rhombohedral molybdenum disulfide, selenium on the sulfur site, on the 3a site with 3 Mo neighbours at a mean 2.40 Å, with the pure elements as reservoirs / rev-vdW-DF2 with HSE06 band edges (remark: not checked against measurements) / E_form (EF at midgap) 0.39 eV / stable charge state q at midgap EF 0.00 e
Si(100)-(2×1), with one OH and one H on each dimer, and every OH on the same side of the row, C atom (in C5H9N2, which has no bond to the surface; bonded to H and 2 N) of reacted 1,3-dimethylimidazol-2-ylidene (turned into C5H9N2 (with H from the slab, with no bond to the surface)), coverage 0.85 per nm² / r²SCAN ΔSCF on r²SCAN+rVV10 geometries (remark: other products may be lower; less sure, as electrons probably drifted into a level that the hole pulls down) / C 1s XPS binding energy referred to the vacuum level of the surface before adsorption and calibrated to a single measured peak 291.92 eV
Ru(tmm)(CO)3 adsorbed on Ru(10-15), tmm: trimethylenemethane / rev-vdW-DF2 / shortest bond from adsorbate Ru to surface Ru 2.71 Å / shortest C–Ru bond length between adsorbate and surface 2.00 Å / shortest O–Ru bond length between adsorbate and surface 2.24 Å / max. Ru-C bond length (adsorbate) 2.23 Å / longest C–C bond in the adsorbed species 1.49 Å / max. C-O bond length (adsorbate) 1.27 Å
amorphous InGaZnO4 (a-InGaZnO4), O atom (neighbours Ga at 1.87 Å (which has 3 O), In at 2.12 Å (6 O), In at 2.21 Å (6 O); 3.26 Å from the defect) at an O vacancy holding one H (charge 0; as H on metal; the missing O was bonded to 2 Ga and 1 Zn; nearest metals Zn at 1.8 Å, Ga at 1.9 Å, Ga at 1.9 Å, Zn at 3.2 Å and In at 3.3 Å) / LAK on r²SCAN geometries (remark: not checked against measurements; a learned potential made the glass; it may ionize in a larger cell; this form is never the stable one in HSE06) / ¹⁷O a_iso -56.1 MHz / principal value of A(¹⁷O) with the smallest magnitude -49.7 MHz / principal ¹⁷O hyperfine coupling constant of intermediate magnitude -50.0 MHz / principal value of A(¹⁷O) with the largest magnitude -68.6 MHz
breaking of the Si-O bond in a cluster model of SiO2, SiF3-OSi(OH)F2, on reaction with OH⁻ in the aqueous phase, 3 further explicit waters, etchant at 1 mol/L, associative path / PBE0-D3(BJ)/SMD//B3LYP-D4 (remark: this method missed its lab check; no saddle was found, so a constrained structure stands in for it) / Gibbs energy of activation Δ‡G for TS1 measured from the isolated reactants (formation of the Si-O bond, 25 °C) -37.9 kJ mol⁻¹
one Cl atom replacing one O atom in amorphous In-Ga-Zn oxide (In:Ga:Zn atomic ratio 1:3:6), at an O site originally bonded to Ga at 1.83 Å, Zn at 2.04 Å, In at 2.13 Å / DD-PBE0 (remark: a learned potential made the glass; not checked against measurements; one site in one model) / V_O filling energy per ½Cl2 (charge 0 vacant, +1 occupied, εF at the CBM, negative if energy is released) -2.16 eV / V_O filling energy per ½Cl2 (charge +2 vacant, +1 occupied, εF at the CBM, negative if energy is released) -2.94 eV
freestanding (101)-oriented HfO2 thin film 8 cation layers thick, cut from the ferroelectric orthorhombic Pca2_1 phase, polar axis c, with 2 × (OH⁻ added on the positive face and H⁺ added on the negative face) per 36 Å² cell / r²SCAN+rVV10 (remark: not checked against measurements) / mean QTAIM charge of the cations in cation plane 7 from the surface at the positive end of the polarization 2.65 e / mean QTAIM charge of the cations in cation plane 8 from the surface at the positive end of the polarization 2.60 e
Ni substituting for Si at the asymmetric 104° grain boundary (2 -3 5)/(-1 0 -1) in MnP-type NiSi, lowest arrangement found, 6.33 antisite atoms per nm² / r2SCAN meta-GGA (remark: not checked against measurements; may depend on the cell's size) / total segregation energy divided by the number of antisite atoms (from substitutional sites in bulk NiSi, negative if bound) -1.32 eV
process Si(CH3)3(NHSiH3) + HF → SiF(CH3)3 + SiH3(NH2) in the aqueous phase, undissociated molecules at 1 mol/L in pure water, no explicit solvent / ωB97M-V/SMD//B3LYP-D4 (remark: checked against only a few measurements; the continuum hydrates HF too weakly) / ΔG_rxn at 25 °C -83.9 kJ mol⁻¹ / Eel(products) − Eel(reactants) -78.6 kJ mol⁻¹
pristine Mo(110), reaction [C5H7O2]* + Mo(cht)(CO)3 → [C5H7O2]Mo(cht)(CO)2* + CO (Mo(cht)(CO)3 = tricarbonyl(cycloheptatriene)molybdenum) at a full inhibitor layer of acetylacetone (enol) (bound by Hacac → C5H7O2* + ½ H2; 3.3 per nm²), 1.54 nm² cell / r²SCAN+rVV10 (remark: an unconfirmed saddle) / reacting Mo-O distance at the transition state 2.26 Å / reacting Mo-C distance at the transition state 2.57 Å
a-InGaZnO (In:Ga:Zn = 2:2:1), O atom (bonded to 2 In and 1 Ga at 1.81 to 2.09 Å), defect-free, quenched sample 2 / r2SCAN meta-GGA (remark: such values missed their lab check; a learned potential made the glass) / ¹⁷O quadrupolar coupling constant C_Q 5.24 MHz / electric-field-gradient (EFG) asymmetry η 0.51
α-cristobalite SiO2(101) with 4.9 single silanols per nm², Ge atom (bonded to 2 Cl, and to O of the surface) of intact adsorbed GeCl2, coverage 0.61 per nm² / r²SCAN+rVV10 / shortest Ge–Cl bond length 2.25 Å / d_max(Ge–Cl) 2.26 Å / Ge(adsorbate)-O(surface) bond distance 2.15 Å / height along the surface normal, measured from the adsorbate-free slab's topmost heavy atom 2.0 Å
Mo(NtBu)2(NMe2)2 adsorbed on bare RuO2(110), coverage 0.85 per nm², reacted: split into MoC10H24N3 (on O and Ru) and C2H6N (on Ru), 1 Mo-N bond opened / rev-vdW-DF2 (remark: the same calculation in r2SCAN+rVV10 missed its lab check; other products may be lower) / E_ads for reactive adsorption from the gas phase (negative if exothermic) -3.33 eV
Be–I pair (neutral atoms, isolated), lowest electronic state found, classical scattering by the repulsive part of the potential, by centre-of-mass energy / scalar-relativistic r²SCAN (remark: not checked against measurements) / momentum-transfer cross section at 100 eV 2.71 Å² / momentum-transfer cross section at 300 eV 1.43 Å² / momentum-transfer cross section at 1000 eV 0.626 Å²
NiSi2 (space group Fm-3m), Ta on Ni's site / DFT (PBEsol) (remark: not checked against measurements) / elastic dipole P, with Pij = P δij (positive for expansion of the host) 13.6 eV
a-SiCN:H with 39 at.% H (modeled as Si36N22C28H54), one Ne atom / rev-vdW-DF2 on r²SCAN+rVV10 geometries (remark: not checked against measurements; the glass is a bond-switching model) / 5-cell median of the bottleneck energy on the easiest permeation path through the glass, relative to the permeant in vacuum 0.21 eV / median diffusion barrier over 5 cells (highest point on the lowest-barrier path through the glass, relative to the lowest-energy site) 0.28 eV
gas-phase electron-impact dissociative ionization e + GeOCl2 → GeOCl⁺ + Cl + 2e / PBE0-D3(BJ)//ωB97X-D3(BJ) (remark: not checked against measurements) / thermochemical threshold at 0 K 12.82 eV
the aqueous cleavage of the W-O bond of WO2(OH)-OWO2OH (a cluster model of WO3) by HF2⁻ with NH4⁺, 3 further explicit waters, etchant at 1 mol/L, its parts already together, a path on which the metal first binds the new group / ωB97M-V/SMD//B3LYP-D4 (remark: this method missed its lab check; includes the metal's uptake of water; the metal may hold too few waters; forms with a further bridge, which can be much lower, were left out) / ΔG of the reactant complex vs. separated reactants (25 °C) -37.7 kJ mol⁻¹ / Gibbs energy of activation Δ‡G for TS1 measured from the isolated reactants (formation of the W-F bond, 25 °C) 6.0 kJ mol⁻¹ / Gibbs free energy at 25 °C of intermediate Int1 (after the metal binds a new ligand other than water, before bond cleavage) referenced to the infinitely separated reactants -42.5 kJ mol⁻¹ / ΔG(separated reactants → TS2) for W–F bond formation with transfer of H at 25 °C -27.6 kJ mol⁻¹ / relative Gibbs energy ΔG of INT2 (bond uncleaved, incoming non-water group bound to the metal, 25 °C, separated reactants as zero) -73.5 kJ mol⁻¹ / G_rel of the 3rd TS (W-O bond-breaking step, T = 25 °C, zero at isolated reactants) -24.6 kJ mol⁻¹
monoclinic ZrO2 (P21/c) with 6.25% of its metal sites occupied by Sn and 1.56% of its O sites empty, the vacancies being uncompensated, stress-free, one quasi-random Zr30Sn2O63 cell / HSE06 hybrid DFT (remark: not checked against measurements) / one third of the trace of the static dielectric tensor at fixed strain 19.9 / one third of the trace of the optical dielectric tensor 4.60 / lowest principal clamped static permittivity ε^S 16.7 / middle principal static relative permittivity at fixed strain 20.6 / highest principal static k value at fixed strain 22.5
gas-phase dissociative electron attachment e⁻ + SnH3(OMe) → SnH2(OMe) + H⁻ / CCSD(T)//ωB97X-D3(BJ) (remark: not checked against measurements) / thermochemical threshold at 0 K 2.44 eV
Mo((CH3)3CN)2(HN(CH3)2)(N(CH3)2)(NH) adsorbed on Mo/N-terminated β-Mo2N(001) / rev-vdW-DF2 / shortest bond from adsorbate Mo to surface Mo 2.77 Å / shortest H–Mo bond length between adsorbate and surface 2.15 Å / shortest N–Mo bond length between adsorbate and surface 1.97 Å / longest C–C bond in the adsorbed species 1.56 Å / max. Mo-N bond length (adsorbate) 2.49 Å / max. C-N bond length (adsorbate) 1.49 Å
5-layer stack of BN in Ab Ba Cb Ba Ab stacking, sites lettered from the bottom, anions in capitals / r²SCAN+rVV10 / interlayer distance between the facing atomic planes of layers 1 and 2 from the bottom 3.289 Å / interlayer distance between the facing atomic planes of layers 2 and 3 from the bottom 3.262 Å / interlayer distance between the facing atomic planes of layers 3 and 4 from the bottom 3.262 Å / interlayer distance between the facing atomic planes of layers 4 and 5 from the bottom 3.289 Å
gaseous CH2C(OH)CHCO, 10 Pa in 100 Pa of N2 / unimolecular rate theory on r²SCAN-D4//PBE0-D3(BJ) (remark: the same calculation in ωB97M-V missed its lab check on main-group rates; faster routes may be missing; the fastest channel needs a change of spin, so may be far slower; a species has a lower, rearranged form) / log10 of the upper limit to the total single-step unimolecular decomposition rate in s⁻¹ at 100 °C -20.5 / log10 of the upper limit to the total single-step unimolecular decomposition rate in s⁻¹ at 200 °C -13.2 / log10 of the upper limit to the total single-step unimolecular decomposition rate in s⁻¹ at 300 °C -8.0 / log10 of the upper limit to the total single-step unimolecular decomposition rate in s⁻¹ at 400 °C -4.3 / T at which k_uni,max = 0.01 s⁻¹ (upper bound, all one-step unimolecular decomposition channels) 485 °C
gas-phase dissociative electron attachment e⁻ + ZnCl(OtBu) → Zn(OtBu)⁻ + Cl / PBE0-D3(BJ)//ωB97X-D3(BJ) (remark: not checked against measurements) / thermochemical threshold at 0 K 2.82 eV